r²SCAN+rVV10 with HSE06 band edges run on K (110) on top of LaBr3 (10-10) (remark: this method failed a lab check: a barrier's change between two metals on one substrate) finished: electron barrier = 0.529 eV, hole barrier = 3.87 eV
r²SCAN with HSE06 band edges run on Rh2Si/InAlAs2 (110) interface (remark: this method failed a lab check: a barrier's change between two contacts on one III–V crystal; this method failed a lab check: a barrier's change between two nitrides or other such compounds on Si or Ge) finished: electron barrier = 0.386 eV, hole barrier = 0.974 eV